Computed values

crystal, space group, system, theory, remark, result, expt.
Hg2ZnSeTe2, Imm2, -1.2% uniaxial strain along [100], GGA-PBEsol, without LO-TO splitting, ω_max(Γ) 181 cm⁻¹, -
O4 Sn1 Zn2, I-42m, -, r²SCAN, -, mass density 5.196 g/cm^3; average distance from each atom to its closest neighbor 1.968 Å; cell parameter a 4.583 Å; c-axis length 9.541 Å; mean Sn-site bond distance (CN = 4) 1.968 Å, "O4 Sn1 Zn2 (spinel, Fd-3m): density = 6.393 g/cm³ (X-ray density)"